cubic boron nitride, Mn-on-B substitution, net magnetization 1 μB (q = +1), 2 μB (q = 0), metastable geometry for q = 0
functional: HISS
remark: a lower electronic state was found; such values missed their lab check
vertical emission energy if radiative (electron capture at charge +1): 3.54 eV
vertical photoionization energy (electron release from charge 0): 4.90 eV
vertical emission energy if radiative (hole capture at charge 0): 1.75 eV
vertical photoionization energy (hole release from charge +1): 3.12 eV